With WC, we obtain for NaBaPdH3 in P63/mmc, #194 a heat of formation of -0.4 eV/atom. With PBEsol, we obtain for a neutral C vacancy (next to 1 Ge, 1 Si and 2 Sn) in SnGeSi2C4 in Pm (32-atom cell, from the pure elements) a defect formation energy of 1.0 eV. With PBEsol, we obtain for the (10-10) face of Au2CuSn3 in P-3m1, #164 (film thickness 7.4 Å) a surface energy of 0.8 J m-2. With PBE, we obtain for CSi5 in P3m1, #156 (remark: doubtful) a N(E) within ~0.4 eV of E_F of 0.103 states/eV per atom. With PBE, we obtain for the (11-20) face of AlBN2 in R3m, #160 (film thickness 7.2 Å) a computed bandgap of 2.0 eV. Calculations on the (001) surface of Na3PS4 in I-43m (13.8 Å film) with PBEsol yield an ionization potential (IP) of 5.7 eV. With PET-MAD-S 1.6+D3(BJ) (machine-learned potential), we obtain for the (110) face of half-Heusler TiPtGe (film thickness 6.3 Å) a surface energy of 2.3 J m-2. Calculations on the neutral Ge_Zn defect in a sheet of ZnGeCl6 (32-atom supercell, referenced to the pure elements) with PBE yield a defect formation energy of 1.1 eV. With r2SCAN+D3(BJ)-ATM, we obtain for NbMoN2 in Pmm2, #25 a heat of formation of -0.9 eV/atom. With PET-OMat-S (machine-learned potential), we obtain for the neutral In_Sb defect (site 5 of 7) in In6GaSb7 in R3m, #160 (42-atom supercell, referenced to the pure elements) a defect formation energy of 1.2 eV. Calculations on the Ag_Sr defect in cubic perovskite SrTiO3 (substitution level 1/8) with vdW-DF-cx (remark: doubtful: it includes the strain energy of another functional's geometry) yield an energy of substitution of 8.1 eV. With HSE06@PBE, we obtain for a sheet of Sn2GeSe6 in P-31m, #162 (layer count 1) a computed smallest valence-to-conduction band gap at the same k-point of 1.455 eV.